DFT results

2H-WS2 (P63/mmc), Nb on W's site
functional: HSE06
remark: may be too deep; less sure for a partly filled d or f shell; this method missed its lab check
acceptor ionization energy (0/-): 0.10 eV

oxidative addition RhH(CO)3(g) + CH3CH2I(g) → RhH(C2H5)I(CO)3(g)
functional: ωB97X-D3(BJ)
Hirshfeld charge on Rh in the product: 0.27 e

freestanding (100)-oriented tetragonal Hf0.5Zr0.5O2 (P42/nmc) thin film with a thickness of 8 cation layers, indices in the a, b, c = 3.6, 3.6, 5.2 Å setting, Hf/Zr alternating plane by plane, after adsorption of 1 HCl per side per 37 Å² cell
functional: r2SCAN on r2SCAN+rVV10 geometries
remark: not checked against measurements; the bare film is only metastable
energy of adsorption on the initially bare film, per HCl (negative when energetically favoured): -2.620 eV

BN (F-43m), N on B's site, charge -1, spin 1/2, about Cs symmetry, nucleus: B with 4 N at 1.54 to 1.56 Å, 4.23 Å from the atom with the most spin, mean of 2 alike
functional: r2SCAN on HSE06 geometries
¹¹B quadrupolar coupling constant C_Q: 0.17 MHz
local spin population from Voronoi analysis: 0.004 electrons